First-principles data

Calculations on TiSnSSe3 [#6] with r²SCAN+rVV10 yield a V/N of 24 Å³/atom.
With HSE06 hybrid DFT, we obtain for MoW4Nb [#12] an elastic Debye temperature θD of 389.3 K.
Calculations on MnCo2PtNi4 [P4/mmm] with r2SCAN meta-GGA yield a net magnetic moment μ of 1.3 μ_B/atom.
With WC, we obtain for AlFe2BiO6 [#123] a net magnetic moment μ of 0.6 μ_B/atom.